Computed values

AsFO (#33), uniaxial [001] strain of +2% | r2SCAN+D3(BJ) | lowest optical phonon at the zone centre (negative if imaginary): 51.91 cm⁻¹
ordered K0.5Na0.5TlCl2 (#10) | r²SCAN | lowest optical phonon at the zone centre (negative if imaginary): 29.34 cm⁻¹ | mean electronic relative permittivity: 3.109 | long-wavelength refractive index (mean over directions): 1.763